Simulation summary

compound & space group & system & theory & net atomic charge from Bader analysis for one O atom 1.1 Å from the center of the defect [e] & net atomic charge from Bader analysis for one O atom 2.1 Å from the center of the defect [e] & net atomic charge from Bader analysis for one O atom 2.2 Å from the center of the defect [e] & average Bader charge of 2 O atoms 2.4 Å from the defect center [e] & net atomic charge from Bader analysis for one O atom 3.0 Å from the center of the defect [e] & net atomic charge from Bader analysis for one O atom 3.1 Å from the center of the defect [e] \\
\hline
α-quartz O$_{2}$Si & P3$_{2}$21 & Al$_{Si}$-Mg$_{Si}$ complex, in the q = -1 charge state & DFT-r2SCAN & -0.80 & -0.88 & -1.62 & -1.60 & -1.61 & -1.59 \\